Compound & Method & Remark & Defect segregation energy, E$_{seg}$, from the NiSi$_2$ bulk to the boundary (negative for attraction) [eV] \\
\hline
diffusion of the pair of substitutional Sb and a vacancy on Si sites along the Σ3 (111)[1-10] symmetric tilt grain boundary in fluorite NiSi2 & r2SCAN & not checked against measurements & -0.10 \\